[r2SCAN ΔSCF on r2SCAN+rVV10 geometries] amorphous InGaZnO4 bearing 6.9 OH groups per square nanometer, surface Ga atom (bonded to 4 O, and to O of the adsorbate; 2.6 Å below the adsorbate-free surface's top heavy atom) beside intact adsorbed H2O, adsorption density 0.86 nm⁻² (remark: its lab check passed, but had no case like this; one small patch, and a learned potential made the glass; the surface is metastable, as it has a lower form): ΔE_B(Ga 2p3/2) relative to the substrate line = 0.51 eV, Ga 2p3/2 BE shift from the substrate line (initial-state part only) = 0.13 eV, final-state (screening) contribution to the Ga 2p3/2 binding energy shift from the substrate line = 0.38 eV